First-principles data

At the DFT (PBEsol) level, indium monochloride (InCl) in Cmcm shows a lowest q = 0 optical phonon frequency ν_opt (minus sign if imaginary) of 24.47 cm⁻¹.

At the DFT (PBEsol) level, Al6N5P in P3m1 shows a lowest q = 0 optical phonon frequency ν_opt (minus sign if imaginary) of 71.15 cm⁻¹.

At the PET-OMat-S (machine-learned potential) level, Pb3Si3N8 in C2 shows a lowest q = 0 optical phonon frequency ν_opt (minus sign if imaginary) of 61.79 cm⁻¹.

According to PET-MAD-S 1.6 (machine-learned potential), ordered In0.5Ga0.5Se in I222 has a lowest q = 0 optical phonon frequency ν_opt (minus sign if imaginary) of -48.70 cm⁻¹.

According to DFT (PBE), Ti2CN in P4/mmm (+1.6% uniaxial strain along [100]) has a lowest q = 0 optical phonon frequency ν_opt (minus sign if imaginary) of 283.5 cm⁻¹.

At the PET-OMat-S (machine-learned potential) level, ordered Ta0.5Nb0.5C in P4/mmm (-0.75% uniaxial strain along [110]) shows a lowest q = 0 optical phonon frequency ν_opt (minus sign if imaginary) of 164.8 cm⁻¹.

According to DFT (PBEsol), HfSnO4 in Cmmm has a lowest q = 0 optical phonon frequency ν_opt (minus sign if imaginary) of 119.2 cm⁻¹.

At the PET-MAD-S 1.6 (machine-learned potential) level, BiCuK2Br6 in Fm-3m (at 2 GPa) shows a lowest q = 0 optical phonon frequency ν_opt (minus sign if imaginary) of -46.53 cm⁻¹.